Calculated properties

crystal & symmetry & case & method & remark & result \\
\hline
low quartz (silicon(IV) oxide) & - & point defect B$_{i}$, total spin moment of 0 μB in the +1 charge state and 1 μB in the 0 charge state, with a metastable structure in the 0 charge state & HSE06 & one charge is never the lowest (negative U); from an extrapolated curve; such values missed their lab check & Franck–Condon relaxation energy in charge state 0 after a vertical transition from charge state +1 1.56 eV; Huang-Rhys parameter for charge state 0, from the relaxed geometry of charge state +1 58 \\
monoclinic ZrO2 & P21/c & Nb on Zr's site next to a vacancy of O, charge +1, on the O site with 3 Zr at 2.05 to 2.16 Å, atom: Nb with 6 O at 1.90 to 2.31 Å, part of the defect & PBEsol ΔSCF on r2SCAN geometries & such values missed their lab check, which had only other elements & ΔE$_B$(Nb 3d) relative to Nb_Zr (q = +1) -1.39 eV \\
wurtzite GaN & P63mc & Fe on Ga's site next to Li on Ga's site, charge 0, spin 5/2, about C1 symmetry, nucleus: Fe with 4 N at 1.85 to 1.95 Å, part of the defect and with the most spin & PBEsol on HSE06 geometries & transition-metal guests' couplings missed their lab check; the ground state is unsure; may be spin-contaminated; not a gapped ground state in this method; the orbital term is left out, and may be large & ⁵⁷Fe isotropic HFC constant -9.14 MHz; axial component T of the ⁵⁷Fe hyperfine tensor (A∥ = a$_{iso}$ + 2T) -1.73 MHz \\
W–O scission by 2 HF(aq) in the WO$_2$(OH)-OWO$_2$OH cluster representing WO$_3$ & - & 3 additional explicit water molecules, 1 M pre-associated etchant, alternative to the lowest pathway found, incoming group binds to the metal first & r2SCAN-D4/SMD//B3LYP-D4 & this method missed its lab check; rough, as a constrained structure stands in for a saddle; the metal has fewer neighbors than in many solids, so may react far more easily than its film; the metal may hold too few waters; ωB97M-V's barriers on metals are below measured ones; forms with a further bridge, which can be much lower, were left out & Gibbs free energy barrier at 25 °C (largest rise from the reactants or any preceding minimum) 53.2 kJ/mol \\
Si vacancy with added 2 H near the interface of nitrided SiO2 on 4H-SiC(11-20) & - & d = 2.2 Å into 4H-SiC from interface 1 & TASK & one site in one model; one charge is only metastable; a broken-symmetry spin state; the same calculation in HSE06 missed its lab check & defect level (+1/0) above E$_V$ of 4H-SiC -0.13 eV \\
free-standing (111) slab of polar orthorhombic (Pca21) ZrO$_2$ with 6 cation layers & - & polar axis c, with 1 × (OH⁻ added on the positive face and H⁺ added on the negative face), doped with 1 La for Zr and 1 interstitial H per 46 Å² cell, dopants in the outermost cation layer at the polarization's positive face & r2SCAN+rVV10 & not checked against measurements & effective coordination number averaged over La sites 6.0; average La bond length 2.429 angstrom; average Bader charge on the lanthanum atoms 2.19 e; shortest La–H distance 4.11 angstrom; mean change in the vectors of bonds distant from the dopant sites 0.00 angstrom \\
reaction NH$_2$* + O* → NH* + OH* on the Ir(100) surface & - & - & harmonic transition-state theory on rev-vdW-DF2 & this method missed its lab check on barriers; a lower minimum lies just before the saddle & log10 of the forward rate constant in s⁻¹ at 200 °C, per site at unit coverages 10.4; log10 of the forward rate constant in s⁻¹ at 300 °C, per site at unit coverages 10.8; log10 of the forward rate constant in s⁻¹ at 400 °C, per site at unit coverages 11.1 \\
a-In–Ga–Zn–O with cation ratio In:Ga:Zn = 3:1:1 & - & O atom (bonded to 2 In and 2 Ga; 3.98 Å from the defect) at interstitial H (charge -1; as H on metal; nearest metals In at 1.9 Å, In at 2.0 Å, Zn at 2.7 Å, Ga at 2.9 Å and In at 3.4 Å) & r²SCAN & not checked against measurements; a learned potential made the glass; usually not the lowest form at this charge; without the cell's charged background, about 0.2 eV higher per unit of positive charge; with the core hole its sign may differ & initial-state O 1s core-level binding energy shift relative to the O average in the defect-free film 0.78 eV; initial-state chemical shift of the O 1s XPS binding energy from the same atom's defect-free value 0.08 eV \\
AlGa$_7$As$_8$ & F$\bar{4}$3m & point defect Sr$_{Al}$, ordered phase of the alloy & HSE06 & - & nearest-neighbour Sr–As distance, charge state 0 2.79 angstrom; distance of the Sr atom from the lattice site, charge 0 0.82 angstrom; nearest-neighbour Sr–As distance, charge state -1 2.85 angstrom; distance of the Sr atom from the lattice site, charge -1 0.82 angstrom \\
a-In-Ga-O (cation ratio In:Ga = 3:1) & - & In atom (bonded to 6 O at 2.19 to 2.37 Å), melt-quench model no. 6, without defects & r2SCAN with semicore states & such values missed their lab check, which had only other elements; a learned potential made the glass & quadrupole coupling constant C_Q of ¹¹⁵In 195 MHz \\
adsorbed CH$_3$CHO on Pt(111) & - & - & r2SCAN+rVV10//rev-vdW-DF2 & the same calculation in rev-vdW-DF2 missed its lab check & adsorption energy (negative values indicate binding) -0.92 eV; formation energy relative to CH$_4$(g), H$_2$O(g) and H$_2$(g) 1.95 eV \\
reaction Al(CH3)3* → Al(CH3)2* + CH3* on Al-terminated RuAl(100) precovered with 2.5 acac per nm² & - & 1.61 nm² cell, acac: acetylacetonate & rev-vdW-DF2 & this method puts whole depositions too far uphill & reaction energy at infinite separation of the adsorbed species 0.18 eV \\
ZrN & Fm-3m & free-standing 1.07 nm diameter [110] nanowire, 24 atoms per repeat, as Zr12N12 & RPBE on rescaled r2SCAN geometries & not checked against measurements & formation energy per atom relative to the parent bulk crystal at 0 K 0.578 eV atom⁻¹; excess energy per unit nominal surface area at 0 K 2.02 J/m2 \\
w-aluminium nitride & - & Zn$_{Al}$–Be$_{Al}$ center, charge -1, spin 1/2, about Cs symmetry, nucleus: N with 3 Al at 1.85 to 1.88 Å and 1 Zn at 1.98 Å, 3.36 Å from the atom with the most spin, mean of 2 alike & HSE06 & - & ¹⁴N isotropic hyperfine coupling constant 1.91 MHz; ¹⁴N anisotropic hyperfine constant b (A∥ = a + 2b) 2.15 MHz; C$_Q$(¹⁴N) 0.85 MHz; η 0.43; spin density integrated over the atom's Voronoi cell 0.038 electrons; integrated s spin density inside the atomic PAW sphere 0.001 electrons \\
HfO2 & Pca21 & S migration by the vacancy mechanism, path: the lowest for long-range travel along one line, on O's site, paired with a vacancy of O, charge 0 & r²SCAN & a rival form or path lies close; not checked against measurements & lowest principal component of the activation elastic dipole tensor, transition state minus the orientation average of the ground state (positive if the crystal expands) 3.0 eV; ΔP$_2$ (ΔP$_1$ ≤ ΔP$_2$ ≤ ΔP$_3$), principal values of the saddle-point elastic dipole minus the orientation-averaged ground-state dipole, positive = expansive 18.6 eV; max. principal value of the migration dipole tensor, transition state minus orientational average of the ground state (> 0 for expansion) 24.7 eV \\
Y-doped wurtzite AlN with Y on 33.3% of cation sites & - & biaxially strained (-2%) (0001) film, single Al$_{32}$Y$_{16}$N$_{48}$ SQS, coherent polarization reversal through the layered hexagonal phase & HSE06 on r2SCAN+rVV10 geometries & - & theoretical band-gap energy (at the transition state) 3.16 eV \\
Ga$_2$O$_3$ with an amorphous structure & - & O atom (bonded to 3 Ga; 3.80 Å from the defect) at an O vacancy holding two H (charge 0; as two H on metals; the missing O was bonded to 3 Ga; nearest metals Ga at 1.6 Å, Ga at 2.0 Å, Ga at 2.1 Å, Ga at 3.0 Å and Ga at 3.6 Å) & r²SCAN & such values missed their lab check; a learned potential made the glass & ¹⁷O quadrupole coupling constant (C_Q) 5.34 MHz; quadrupole asymmetry parameter η 0.74 \\
amorphous SiOCN with 11% H (modelled as Si40O40N18C10H14) & - & reaction Si-C + HCl → Si-Cl + H-C of one molecule with one Si-C bond, at one 1.88 Å bond picked as typical, with the attacked Si bonded to 2 O, 1 N and 1 C, and the leaving C to 4 Si at angles of 105°, 111° and 122° to the bond, in the product & r2SCAN+rVV10 & the glass is a bond-switching model & separation between the Si under attack and the departing C 2.84 angstrom; separation between the Si under attack and the incoming molecule's Cl 2.06 angstrom; distance between the attacking molecule's chlorine and the transferring hydrogen 2.84 angstrom; separation between the departing carbon and the hydrogen being transferred 1.08 angstrom \\
a shorted capacitor of polar (Pca21) Hf0.5Zr0.5O2 (001) on Ti-ended TiN(111) and under Ir(111) & - & 8 cation planes thick, ordered alloy, rock-salt TiN and fcc Ir strained to fit the film, abrupt single-domain model, polarization counted from cubic fluorite, polarized away from the top interface & PBEsol on r2SCAN+rVV10 geometries & not checked against measurements; the top electrode is strained by up to 6.9%; the film became distorted at an interface & electric field in the film perpendicular to the interfaces (positive in the polarisation direction) -8.1 MV/cm \\
a-In-Ga-O (cation ratio In:Ga = 1:2) & - & Ga atom (with a share of the trapped electrons; neighbours O at 1.87, 1.89, 1.96 and 1.98 Å; nearest metal In at 2.71 Å; 1.7 Å from the defect) at an O vacancy (charge 0; the missing O was bonded to 1 In and 2 Ga; nearest metals Ga at 1.7 Å, In at 1.8 Å, Ga at 2.4 Å, Ga at 3.4 Å and Ga at 3.4 Å) & HSE06 on r2SCAN geometries & such values missed their lab check; a learned potential made the glass; it may ionize in a larger cell; the sign means little, as η is near 1 & NQCC C_Q for Ga-71 6.6 MHz; quadrupole asymmetry parameter η 0.96 \\
reaction Sc(acac)3* → Sc(CH3C(O)CHC(CH2)O)(acac)2* + H* on Sc/Si-terminated ScSi(010) (axes c < a < b) & - & acac: acetylacetonate & r2SCAN+rVV10//rev-vdW-DF2 & the same calculation in rev-vdW-DF2 missed its lab check & activation energy from the adsorbed reactant 0.74 eV; energy of the activated complex relative to the reactant in the gas phase -4.87 eV \\
gaseous InCl2(iPr-amd) & - & name: dichloro(N,N'-diisopropylacetamidinato)indium & binary-encounter-Bethe (BEB) theory on G0W0 levels//ωB97X-D3(BJ) & not checked against measurements & 10 eV total electron ionisation (EI) cross-section 0.209 Å²; 12 eV total electron ionisation (EI) cross-section 1.22 Å²; 15 eV total electron ionisation (EI) cross-section 5.07 Å²; 20 eV total electron ionisation (EI) cross-section 13.3 Å²; 30 eV total electron ionisation (EI) cross-section 25.1 Å²; 50 eV total electron ionisation (EI) cross-section 35.0 Å² \\
disilicon dinitride oxide (Si$_2$N$_2$O) & - & N primary knock-on atom (PKA), sinoite lattice with c < b < a, 3-fold Si-coordinated site, cell size 200 atoms, temperature 0 K, [0.71 -0.33 1] knock-on, 32° off the vector to a bonded neighbour, Si atom 1.4 Å ahead with a lateral offset of 0.9 Å, one simulation with 29.7 eV transferred to the struck atom & r2SCAN molecular dynamics & - & distance of the primary knock-on atom (PKA) from its initial position at 2.78 fs 0.54 angstrom; distance of the primary knock-on atom (PKA) from its initial position at 3.93 fs 0.73 angstrom; distance of the primary knock-on atom (PKA) from its initial position at 5.16 fs 0.90 angstrom; distance of the primary knock-on atom (PKA) from its initial position at 8.13 fs 1.24 angstrom; distance of the primary knock-on atom (PKA) from its initial position at 12.14 fs 1.67 angstrom; distance of the primary knock-on atom (PKA) from its initial position at 17.37 fs 2.22 angstrom \\
P-4m2 phase of Si$_3$Ge with cadmium substituted for 2.08% of its silicon atoms (7.5×10²⁰ dopants per cm³) & - & ordered alloy, neutral dopants (periodic supercell), site neighbored by 2 Si and 2 Ge, pristine r2SCAN lattice, site symmetry mm2, spin-orbit coupling excluded & HSE06 on r2SCAN geometries & not checked against measurements; another form is close in energy, and other methods may prefer it & energy of the conduction valley at 0.33 of the way from Γ to Z relative to the band edge in the undoped host 0.179 eV; doping-induced change in the energy of the electron valley at 0.33 along the Γ→Z line above the conduction band edge 0.013 eV \\
rhombohedral dibismuth tritelluride & R$\bar{3}$m & point defect Ba$_{Bi}$ & r2SCAN+rVV10 with HSE06 band edges & this method missed its lab check & highest stable defect charge state 0.00 e; minimum stable charge state -1 e \\
pristine TiN(100) & - & surface Ti atom (bonded to 5 N and H, and to B of the adsorbate; 0.1 Å below the adsorbate-free surface's top heavy atom) beside the adsorbed product of the step BH3 → BH2* + H*, θ = 0.86 nm⁻² & r2SCAN on r2SCAN+rVV10 geometries & the product may have lower forms & Bader charge on Ti in the ground state 1.83 e; Bader charge on core-ionised Ti, counting the hole's positive charge 1.45 e \\
the reaction MoO2Br2* + Si* → MoO2Br* + SiBr* on Si-terminated Mo5Si3(110) & - & - & RPBE//rev-vdW-DF2 & - & barrier height from the separately adsorbed reactants 0.93 eV \\
a-In-Zn-O (cation ratio In:Zn = 5:1) & - & O atom (of a hydroxyl; neighbours In at 2.18 Å (which has 6 O), In at 2.29 Å (6 O), In at 2.56 Å (6 O); H at 0.975 Å; 0.97 Å from the defect) at interstitial H (charge +1; as a hydroxyl; nearest metals Zn at 2.5 Å, In at 2.6 Å, In at 2.7 Å, In at 2.9 Å and In at 3.1 Å) & LAK ΔSCF on r2SCAN geometries & a learned potential made the glass; without the cell's charged background, about 0.2 eV higher per unit of positive charge & oxygen 1s core-level binding energy minus its mean value in the film without defects 1.30 eV \\
dissociation of adsorbed HCOOH into adsorbed HCOO and H on Cl-precovered Mo(321) (7.2 Cl atoms per nm²) & - & in-plane cell area 1.11 nm² & harmonic transition-state theory on optB88-vdW//rev-vdW-DF2 & the same calculation in rev-vdW-DF2 missed its lab check on clean surfaces' barriers; the layer rearranges into a higher form than its reference, and a lower one may exist & 200 °C forward rate constant, log10(k/s⁻¹) 11.9; 300 °C forward rate constant, log10(k/s⁻¹) 12.3; 400 °C forward rate constant, log10(k/s⁻¹) 12.6 \\
a-In–Ga–Zn–O with cation ratio In:Ga:Zn = 1:4:1 & - & O atom (bonded to 1 In and 2 Ga at 1.88 to 2.08 Å), melt-quench model no. 7, without defects & LAK on r2SCAN geometries & such values missed their lab check; a learned potential made the glass & ¹⁷O quadrupole coupling constant (C_Q) 4.33 MHz \\
Cd-doped GaP (F-43m, 6.25% of Ga sites substituted, 1.5×10²¹ cm⁻³) & - & periodic charge-neutral doping, pristine r2SCAN lattice constants, SOC not included & TASK on r2SCAN geometries & the same calculation in HSE06 missed its lab check & theoretical host band gap change from the same number of free holes alone (jellium countercharge, no dopant atoms) 0.047 eV; m*$_h$,opt of the undoped host at matched carrier density with jellium compensation 0.465 m0; unscreened ħω_p (undoped host, same hole concentration in jellium) 2.14 eV \\
amorphous Si4O5N2 & - & reaction Si-O + HCl → Si-Cl + H-O of one molecule with one Si-O bond, at one 1.64 Å bond picked as typical, with the attacked Si bonded to 3 O and 1 N, and the leaving O to 2 Si at an angle of 117° to the bond, with the molecule beside it, before it reacts & r2SCAN+rVV10 & a learned potential made the glass & Bader effective charge of the Si being attacked 3.23 e; Bader charge of the leaving oxygen -1.64 e; partial charge (Bader) on the molecule's Cl -0.31 e; Bader charge on the transferred H atom 0.32 e \\